Calculated properties

Task: estimate the B3LYP-D4/C-PCM result for the first transition state in the aqueous cleavage of the Si-O bond of Si(CH3)2(OSi(CH3)3)-OSi(CH3)3 by OH⁻ (3 further explicit waters, etchant at 1 mol/L, associative path; at this point: Si-O forms).
Answer: Si-O distance (bond to the leaving group) 1.727 Å, magnitude of the imaginary frequency 125 cm-1, Si-O distance (forming bond) 2.237 Å and angle between the forming bond and the bond to the leaving group 180 degrees

Q: What does B3LYP-D4/C-PCM give for the fourth transition state in the aqueous cleavage of the Si-O bond of SiF3-OPO(OH)2 (a cluster model of phosphosilicate glass) by F⁻ (3 further explicit waters, etchant at 1 mol/L, associative path; at this point: Si-O breaks and 2 H transfers)?
A: The Si-O distance (bond to the leaving group) is 2.310 Å and the magnitude of the imaginary frequency is 522 cm-1.